Calculated properties

Calculations on cupric selenide (CuSe) (P4/nmm) (wavelength: 633, thickness: 10) with r2SCAN yield a colour coordinate a* of 53, a b* component in CIE L*a*b* color space of 10, a CIELAB chroma of 54, a flat-surface solar absorptance of 39 %, a T_vis (daylight, 10 nm thick film) of 85 % and a bandwidth of hyperbolic dispersion of 0.00 eV. With r2SCAN, we obtain for CaNiGe (P4/nmm) a flat-surface solar absorptance of 48 %, a −ε1/ε2 at 633 nm of 0.00, a 633 nm reflectivity of 46 %, a T_vis (daylight, 10 nm thick film) of 35 %, an absolute reflectance anisotropy between polarizations at 633 nm of 5 points and an average interband ε2 from 800 to 2500 nm of 16.6.